With r²SCAN, we obtain for interstitial H near the interface of amorphous Al2O3 on β-Ga2O3(-201) (on the a-Al2O3 side, 1.1 Å from interface 2, bonds: 1 O at charge +1, 1 Ga at charge -1) (remark: one site in one model; one charge is only metastable; the H stays a proton, with its electrons on the stack's own atoms; the same calculation in HSE06 missed its lab check) a Fermi-level position of the +1/0 charge-state crossover above the β-Ga2O3 VBM of 4.35 eV.